Computed values

Within r²SCAN, AlAg3CuTi (space group Amm2, orthorhombic) is found to have an Ag–neighbour distance averaged over the 14 closest atoms of 2.917 Å. Within r²SCAN, HgInAu4Ag2Mg4 (space group P2/m, monoclinic) is found to have an Ag–neighbour distance averaged over the 14 closest atoms of 3.024 Å and an Au–neighbour distance averaged over the 14 closest atoms of 3.116 Å. Co6Cu2AgAl6 (space group Fmmm) was studied in GGA-PBEsol, where its Ag–neighbour distance averaged over the 14 closest atoms equals 2.798 Å.